First-principles data

[r²SCAN] Ca6SeTe5 in C2/m (remark: doubtful): mean electron mass = 0.37 m_e
[HSE06+D3(BJ)] Ru2Cl5I in Amm2, orthorhombic, Va_Cl^0 (site 2 of 3), 32 atoms per supercell, pure elements as reference (remark: doubtful: it includes the strain energy of another functional's geometry): defect formation energy = 2.51 eV
[r²SCAN] Nb11Hf(010) surface in Cmmm, orthorhombic, film thickness 20.9 Å: density of states within about 0.2 eV of the Fermi level = 1.377 states/eV per atom
[r²SCAN+D3(BJ)] NbBa2N3 in C2/c, monoclinic (remark: doubtful: it includes the strain energy of another functional's geometry): energy of formation = -1.29 eV/atom
[r²SCAN+SOC] AlTi3C in Pm-3m, Bi-for-Al substitution, 1/8 substitution: substitution energy = 1.21 eV
[r²SCAN+rVV10] caesium iodate(110) surface in Pmn21, orthorhombic, film thickness 15.0 Å: electron affinity = 2.15 eV
[r²SCAN] Zr3GeN in Cmcm, Hf substituting for Zr (14-fold site), 1 in 18: lattice constant a = 3.493 Å, lattice constant b = 11.19 Å, lattice constant c = 8.622 Å, mean distance from the doped site to its 2 nearest neighbours = 2.226 Å, change in volume per atom = -0.244 %
[GW (G0W0@r²SCAN)] VCuMgO4 in Cmcm, orthorhombic, Cl_O (4-fold site), sublattice concentration 1/16: computed widest gap near the Fermi level = 2.141 eV, computed gap between filled and empty levels = 2.141 eV
[TASK] Bi2Sb2STe5 in P2/m, monoclinic, nanosheet, layer number N = 1: electron affinity = 3.91 eV
[DFT-LDA] Be2LiNaP2 in P-3m1, trigonal: hole mass (harmonic mean over directions) = 0.452 m_e
[GGA-PBEsol] TaHfSi, (100)-oriented film, ~11 Å thick, indexed on the ordered crystal's axes, outermost Ta replaced by Zr: density of states within about 0.2 eV of the Fermi level = 0.758 states/eV per atom
[r²SCAN] W2Si3Ge in Amm2, (010) surface, 9.1 Å film: mean distance to the nearest neighbour = 2.521 Å, distance between the film's outermost nuclei = 7.401 Å, shortest distance between two atoms = 2.466 Å